Simulation summary

compound & case & theory & remark & mean majority-channel V-d state energy in the valence band, E − E_VBM [eV] & bottom of the majority-spin V d level in the valence band (above the valence band edge) [eV] & maximum energy of the majority-spin V d level in the valence band, relative to the valence band maximum [eV] & filling of the majority-spin V d level in the valence band [%] & share on V of the majority-spin V d level in the valence band [%] \\
\hline
HfS₂ (P-3m1) with 2.08% of the Hf sites occupied by V (3.1×10²⁰ cm⁻³) & neutral dopants periodically arranged in the layered bulk, cell fixed to the undoped r2SCAN+rVV10 one, spin-orbit interaction omitted & LAK on r²SCAN+rVV10 geometries & not checked against measurements & -0.21 & -0.26 & -0.11 & 100 & 50 \\
Si (Fd-3m) with V on 3.12% of the Si sites (1.5×10²¹ cm⁻³) & periodic array of neutral dopants, at the undoped r2SCAN lattice, no spin-orbit coupling & HSE06 on r²SCAN geometries & not checked against measurements; its carriers are neither clearly free nor bound; the valence band edge is ill-defined & -1.13 & -1.53 & -0.79 & 100 & 51 \\